Calculated properties

1. monoclinic Hf3Zr2Se10 (C2/m, no. 12): MACE-MPA-0+D3(BJ) (machine-learned potential) heat of formation -1.37 eV atom⁻¹
2. orthorhombic MgSc6Ir5(001) (Immm, no. 71), 13.7 Å thick layer: DFT-PBEsol γ_surf 1.87 J/m^2
3. BeZnTe2 (P3m1): DFT-HSE06 heat of formation -0.52 eV atom⁻¹
4. TaMnCo2 (Fm-3m): r2SCAN+rVV10 atomic volume 13.0 Å^3/atom
5. orthorhombic Rb2AgTaS4(010) (Fddd, no. 70), 10.1 Å thick layer: r2SCAN+SOC (remark: doubtful: it includes the strain energy of another functional's geometry) γ_surf 0.24 J/m^2
6. Sr2Fe2OS2F2 (I4/mmm), neutral S vacancy, 36-atom cell: DFT-r2SCAN (remark: doubtful) total magnetization of the cell 29.97 Bohr magnetons
7. tetragonal UPS (P4/nmm, no. 129), neutral antisite S on the P sublattice (SP), 24 atoms per supercell: HISS total magnetization of the cell 18.56 Bohr magnetons, maximum local spin moment 2.135 Bohr magnetons
8. trigonal SrYAu2Zn2(11-20) (P-3m1, no. 164), 9.1 Å thick layer: vdW-DF2 (remark: doubtful) density of states N(E) averaged over approximately EF ± 0.2 eV 0.820 states/eV per atom
9. tetragonal YCoSi(100) (P4/nmm, no. 129), 5.9 Å thick layer: BEEF-vdW workfunction 3.54 eV
10. rhombohedral HfTeHI (R3m, no. 160), nanosheet, 2-layer-thick film: DFT (LDA) directional harmonic mean hole mass ⟨1/mh*⟩⁻¹ 0.815 m₀
11. monoclinic Co3Se4O10Cl2 (C2/m, no. 12), Co-site Cu (CuCo) (site 2 of 2), 1/6 substitution: r2SCAN+rVV10 total magnetization of the cell 16 Bohr magnetons, maximum local spin moment 2.659 Bohr magnetons
12. trigonal TiMo3Ga2C2(11-20) (P3m1, no. 156), 7.6 Å thick layer: DFT-HSE06 density of states N(E) averaged over approximately EF ± 0.2 eV 0.397 states/eV per atom
13. tetragonal YNb2Ru3(110) (P4/mmm, no. 123), 8.9 Å thick layer: DFT-HSE06 (remark: doubtful: it includes the strain energy of another functional's geometry) γ_surf 2.05 J/m^2
14. monoclinic AlNbO4 (C2/m), (110) surface, 3.6 Å film: mTASK ionization potential (IP) 7.36 eV
15. cubic AuAgSb(110) (F-43m, no. 216), 13.6 Å thick layer: optB86b-vdW (remark: doubtful: it includes the strain energy of another functional's geometry) γ_surf 0.69 J/m^2
16. tetragonal HfTiCu3 (P4/nmm, no. 129): MACE-MPA-0 (machine-learned potential) atomic volume 14.9 Å^3/atom
17. tetragonal BaZn2AlGe (I4mm, no. 107): MACE-MPA-0 (machine-learned potential) atomic volume 22.6 Å^3/atom
18. tetragonal Cs4SnPb3Br12 (I4/m, no. 87): DFT (LDA) calculated band gap Eg 1.40 eV
19. rhombohedral Mn3CoSi4 (R3, no. 146), Co-site Fe (FeCo), 1/4 substitution: r2SCAN+rVV10 density of states N(E) averaged over approximately EF ± 0.4 eV 0.461 states/eV per atom, spin polarization near the Fermi level -47.08 %, total magnetization of the cell 26.02 Bohr magnetons, maximum local spin moment 2.202 Bohr magnetons
20. orthorhombic NaCoF3 (Cmcm, no. 63): DFT-r2SCAN total magnetic moment per atom 0.60 μB/atom
21. cubic MoCo2Al(110) (Fm-3m, no. 225), 6.2 Å thick layer: DFT-PBEsol workfunction 4.71 eV
22. tetragonal V10MnCuSi4 (I-42m, no. 121): DFT-PBEsol heat of formation -0.49 eV atom⁻¹
23. trigonal Ga2Al2P3As (P3m1, no. 156), neutral vacant Al site (VAl) (next to 4 P), 32 atoms per supercell: DFT-HSE06 (remark: doubtful: the moment doesn't fit the electron count, so bands are partly filled on this k-mesh) calculated largest spacing between adjacent energy levels near the Fermi level 1.218 eV, calculated E_gap (HOMO-LUMO) 0.000 eV, total magnetization of the cell 1.5 Bohr magnetons, maximum local spin moment 0.316 Bohr magnetons
24. hexagonal LaFI2 (P63/mmc, no. 194): rev-vdW-DF2 directional harmonic mean hole mass ⟨1/mh*⟩⁻¹ 0.747 m₀
25. Ge4Te3Se (Pm-3m): DFT (LDA) elastic Debye temperature θD 311.9 K
26. tetragonal CaLaRu2Sn2 (P4mm, no. 99): DFT-r2SCAN unit cell dimension a 4.594 Å, length of lattice vector c 6.979 Å
27. tetragonal MgAg2Sn (P4/mmm, no. 123), Sn-site Pb (PbSn), 1/8 substitution: DFT-HSE06 density of states N(E) averaged over approximately EF ± 0.4 eV 0.257 states/eV per atom
28. monoclinic MoReS3Te (Pm, no. 6), nanosheet, 1 ML: DFT-r2SCAN (remark: doubtful) workfunction 3.90 eV
29. trigonal PdCuSn2(11-20) (P-3m1, no. 164), 4.1 Å thick layer: r2SCAN+SOC (remark: doubtful) density of states N(E) averaged over approximately EF ± 0.2 eV 0.416 states/eV per atom
30. VMoF6 (R-3), neutral Mo-on-V antisite, 32-atom cell, from the pure elements: r2SCAN+rVV10 formation energy 2.99 eV
31. orthorhombic Na3Ba2SrAsSb2 (Amm2, no. 38): MS0 effective mass of electrons 0.30 m₀
32. rhombohedral Hf2Ta2WC5 (R-3m, no. 166), neutral vacant W site (VW), 40 atoms per supercell: DFT-HSE06 density of states N(E) averaged over approximately EF ± 0.4 eV 0.205 states/eV per atom